crystal  space group  case  functional  remark  result
4H-SiC  -  C self-interstitial adjacent to Ti on the Si site (Cᵢ–Ti_Si), 4H polytype, charge +1, spin 1/2, on the quasi-cubic site of Si, about Cs symmetry, nucleus: Si with 4 C at 1.78 to 1.86 Å, 2.79 Å from the atom with the most spin  DD-PBE0 on HSE06 geometries  this charge is never the stable one  N↑ − N↓ in the atom's Voronoi cell 0.045 electrons
cubic Y₂O₃  No. 206  H in an interstitial position adjacent to F on the O site (Hᵢ–F_O), charge -1, spin 1/2, about C1 symmetry, nucleus: Y with 6 O at 2.25 to 2.38 Å, 3.75 Å from the atom with the most spin  hybrid DFT (HSE06)  -  N↑ − N↓ in the atom's Voronoi cell 0.127 electrons; s-projected spin magnetization within the atom's PAW sphere 0.005 electrons; p contribution to the site's PAW-sphere spin magnetisation 0.020 electrons; atomic d spin population ρ_d (PAW sphere) 0.059 electrons; f-projected spin magnetization within the atom's PAW sphere 0.004 electrons
sapphire (Al₂O₃)  -  Co on the Al site (Co_Al), charge -2, spin 1, about C3 symmetry, nucleus: O with 4 Al at 1.81 to 2.08 Å, 4.23 Å from the atom with the most spin, mean of 3 alike  r2SCAN on HSE06 geometries  -  N↑ − N↓ in the atom's Voronoi cell 0.001 electrons
diamond cubic Si  Fd-3m  Ga on Si's site next to interstitial Ni, charge 0, spin 1/2, about Cs symmetry, nucleus: Si with 4 Si at 2.34 to 2.36 Å, 4.47 Å from the atom with the most spin, mean of 2 alike  PBEsol on HSE06 geometries  -  N↑ − N↓ in the atom's Voronoi cell 0.020 electrons
zinc-blende GaAs  -  missing As atom adjacent to Si on the As site (v_As–Si_As), charge +1, spin 1/2, about Cs symmetry, nucleus: Ga with 3 As at 2.40 Å, 4.34 Å from the atom with the most spin, mean of 2 alike  hybrid DFT (HSE06)  this charge is never the stable one  N↑ − N↓ in the atom's Voronoi cell 0.086 electrons; s-projected spin magnetization within the atom's PAW sphere 0.002 electrons; p contribution to the site's PAW-sphere spin magnetisation 0.030 electrons; atomic d spin population ρ_d (PAW sphere) 0.001 electrons
β-Si₃N₄  -  Tc on the Si site (Tc_Si), charge -2, spin 1/2, about C1 symmetry, nucleus: Si with 4 N at 1.65 to 1.76 Å, 3.03 Å from the atom with the most spin  DD-PBE0 on HSE06 geometries  -  N↑ − N↓ in the atom's Voronoi cell 0.015 electrons
monoclinic ZrO₂  -  F in an interstitial position adjacent to Ti on the Zr site (Fᵢ–Ti_Zr), charge -2, spin 1/2, about C1 symmetry, nucleus: Zr with 7 O at 2.03 to 2.33 Å, 3.74 Å from the atom with the most spin  hybrid DFT (HSE06)  -  N↑ − N↓ in the atom's Voronoi cell 0.005 electrons; s-projected spin magnetization within the atom's PAW sphere 0.001 electrons; atomic d spin population ρ_d (PAW sphere) 0.003 electrons
c-BN  -  Ni on the B site (Ni_B), charge 0, spin 3/2, about Td symmetry, nucleus: Ni with 4 N at 1.79 Å, part of the defect and with the most spin  DD-PBE0 on HSE06 geometries  -  N↑ − N↓ in the atom's Voronoi cell 1.812 electrons
monoclinic HfO₂  No. 14  Y on the Hf site adjacent to F on the O site (Y_Hf–F_O), charge -1, spin 1/2, on the O site with 3 Hf at a mean 2.08 Å, about C1 symmetry, nucleus: Y with 6 O at 2.15 to 2.33 Å and 1 F at 2.24 Å, part of the defect, 4.22 Å from the atom with the most spin  hybrid DFT (HSE06)  -  N↑ − N↓ in the atom's Voronoi cell 0.000 electrons
hexagonal La₂O₃  -  Hf on the La site adjacent to F on the O site (Hf_La–F_O), charge -1, spin 1/2, on the O site with 6 La at a mean 2.73 Å, about C1 symmetry, nucleus: La with 6 O at 2.35 to 2.91 Å and 1 F at 2.76 Å, with the most spin  hybrid DFT (HSE06)  the cell is far too small for this state  N↑ − N↓ in the atom's Voronoi cell 0.124 electrons; s-projected spin magnetization within the atom's PAW sphere 0.001 electrons; p contribution to the site's PAW-sphere spin magnetisation 0.005 electrons; atomic d spin population ρ_d (PAW sphere) 0.046 electrons; f-projected spin magnetization within the atom's PAW sphere 0.012 electrons
zircon (ZrSiO₄)  -  La on the Zr site adjacent to F on the O site (La_Zr–F_O), charge -1, spin 1/2, about Cs symmetry, nucleus: Si with 4 O at 1.61 to 1.63 Å, 3.66 Å from the atom with the most spin, mean of 2 alike  r2SCAN on HSE06 geometries  this charge is never the stable one  N↑ − N↓ in the atom's Voronoi cell 0.006 electrons
diamond (C)  -  substitutional Ti dopant (Ti_C), charge +1, spin 1/2, about C1 symmetry, nucleus: C with 4 C at 1.52 to 1.55 Å, 3.91 Å from the atom with the most spin  r2SCAN on HSE06 geometries  -  N↑ − N↓ in the atom's Voronoi cell 0.014 electrons
HfZrO₄  No. 7  W on the Hf site adjacent to Sc on the Hf site (W_Hf–Sc_Hf), polar orthorhombic phase, Hf and Zr in alternate (001) planes, charge 0, spin 1/2, about C1 symmetry, nucleus: Hf with 7 O at 2.03 to 2.26 Å, 3.8 Å from the atom with the most spin  DD-PBE0 on HSE06 geometries  -  N↑ − N↓ in the atom's Voronoi cell 0.003 electrons
diamond-cubic Ge  Fd-3m  Bi on Ge's site next to P on Ge's site, at the measured lattice, charge +1, spin 1/2, about Cs symmetry, nucleus: Ge with 4 Ge at 2.43 to 2.44 Å, 3.76 Å from the atom with the most spin, mean of 2 alike  hybrid DFT (HSE06)  this charge is never the stable one  N↑ − N↓ in the atom's Voronoi cell 0.012 electrons; s-projected spin magnetization within the atom's PAW sphere 0.003 electrons; p contribution to the site's PAW-sphere spin magnetisation 0.001 electrons; atomic d spin population ρ_d (PAW sphere) 0.001 electrons
tetragonal SrTiO₃  No. 140  Co on the Ti site (Co_Ti), charge -2, spin 3/2, about Ci symmetry, nucleus: Ti with 6 O at 1.81 to 2.05 Å, 3.86 Å from the atom with the most spin, mean of 4 alike  PBEsol on HSE06 geometries  some of the distortion may be the host's own  N↑ − N↓ in the atom's Voronoi cell 0.002 electrons
rutile SnO₂  No. 136  Ru on the Sn site (Ru_Sn), charge +1, spin 3/2, about D2h symmetry, nucleus: Sn with 6 O at 2.04 to 2.12 Å, 3.2 Å from the atom with the most spin, mean of 2 alike  DD-PBE0 on HSE06 geometries  -  N↑ − N↓ in the atom's Voronoi cell 0.011 electrons
rutile (TiO₂)  -  Cr on the Ti site (Cr_Ti), charge 0, spin 1, about C2 symmetry, nucleus: Cr with 6 O at 1.76 to 2.08 Å, part of the defect and with the most spin  PBEsol on HSE06 geometries  -  N↑ − N↓ in the atom's Voronoi cell 1.850 electrons
cubic GaP  -  O on the P site adjacent to Cd on the Ga site (O_P–Cd_Ga), charge -1, spin 1/2, about C3v symmetry, nucleus: Ga with 4 P at 2.36 to 2.38 Å, 4.0 Å from the atom with the most spin, mean of 6 alike  hybrid DFT (HSE06)  this charge is never the stable one; probably depends on the cell's size  N↑ − N↓ in the atom's Voronoi cell 0.016 electrons; s-projected spin magnetization within the atom's PAW sphere 0.007 electrons; p contribution to the site's PAW-sphere spin magnetisation 0.006 electrons; atomic d spin population ρ_d (PAW sphere) 0.002 electrons
HfSiO4  I41/amd  P on Si's site next to Ti on Hf's site, charge -2, spin 1/2, about C1 symmetry, nucleus: Si with 4 O at 1.62 to 1.63 Å, 3.46 Å from the atom with the most spin  r2SCAN on HSE06 geometries  -  N↑ − N↓ in the atom's Voronoi cell 0.002 electrons
β-Ga₂O₃  -  Ge on the Ga site adjacent to Fe on the Ga site (Ge_Ga–Fe_Ga), charge 0, spin 2, on the Ga site with 4 O at a mean 1.84 Å and the Ga site with 6 O at a mean 2.00 Å, about C1 symmetry, nucleus: Fe with 6 O at 2.00 to 2.20 Å, part of the defect and with the most spin  r2SCAN on HSE06 geometries  -  N↑ − N↓ in the atom's Voronoi cell 3.675 electrons
ZB InP  -  antisite P on the In sublattice adjacent to antisite P on the In sublattice (P_In–P_In), charge -1, spin 1/2, about C1 symmetry, nucleus: In with 4 P at 2.54 to 2.66 Å, 4.39 Å from the atom with the most spin  r2SCAN on HSE06 geometries  this charge is never the stable one  N↑ − N↓ in the atom's Voronoi cell 0.032 electrons
MgO  No. 225  Ti on the Mg site adjacent to Na on the Mg site (Ti_Mg–Na_Mg), charge -1, spin 1, about C2v symmetry, nucleus: Ti with 6 O at 2.13 to 2.20 Å, part of the defect and with the most spin  DD-PBE0 on HSE06 geometries  -  N↑ − N↓ in the atom's Voronoi cell 1.693 electrons
2H-AlN  -  W on the Al site (W_Al), charge -1, spin 2, about Cs symmetry, nucleus: Al with 4 N at 1.85 to 1.90 Å, 3.17 Å from the atom with the most spin, mean of 2 alike  DD-PBE0 on HSE06 geometries  sensitive to the k-mesh  N↑ − N↓ in the atom's Voronoi cell 0.025 electrons
α-quartz SiO₂  No. 154  Sn on the Si site adjacent to Ga on the Si site (Sn_Si–Ga_Si), charge 0, spin 1/2, about C1 symmetry, nucleus: Sn with 4 O at 1.89 to 2.00 Å, part of the defect, 2.0 Å from the atom with the most spin  DD-PBE0 on HSE06 geometries  -  N↑ − N↓ in the atom's Voronoi cell -0.007 electrons
c-In₂O₃  -  O self-interstitial adjacent to Hf on the In site (Oᵢ–Hf_In), charge 0, spin 1/2, on the In site with 6 O at a mean 2.19 Å, about C1 symmetry, nucleus: Hf with 7 O at 2.01 to 2.21 Å, part of the defect, 2.01 Å from the atom with the most spin  DD-PBE0 on HSE06 geometries  this charge is never the stable one  N↑ − N↓ in the atom's Voronoi cell -0.018 electrons
zinc-blende SiGe  No. 216  Ir on the Si site (Ir_Si), an ordered alloy, charge 0, spin 1/2, about C3v symmetry, nucleus: Si with 4 Ge at 2.40 Å, 7.93 Å from the atom with the most spin, mean of 3 alike  PBEsol on HSE06 geometries  -  N↑ − N↓ in the atom's Voronoi cell 0.010 electrons
wurtzite GaN  -  In on the Ga site adjacent to Fe on the Ga site (In_Ga–Fe_Ga), charge +1, spin 2, about Cs symmetry, nucleus: Fe with 4 N at 1.89 to 1.94 Å, part of the defect and with the most spin  PBEsol on HSE06 geometries  -  N↑ − N↓ in the atom's Voronoi cell 3.233 electrons
B4 ZnO  -  Na on the Zn site adjacent to Cu on the Zn site (Na_Zn–Cu_Zn), charge -1, spin 1/2, about Cs symmetry, nucleus: Cu with 4 O at 1.86 to 2.00 Å, part of the defect and with the most spin  PBEsol on HSE06 geometries  -  N↑ − N↓ in the atom's Voronoi cell 0.579 electrons